First-principles data

When Sn at the Σ3 (112)[1-10] symmetric tilt grain boundary in bcc W (substituting on the most compressed W site, one solute atom per 0.74 nm²) is calculated with r2SCAN (remark: this method missed its lab check), the segregation energy relative to a substitutional site in bulk W (negative = favorable segregation) is -0.05 eV.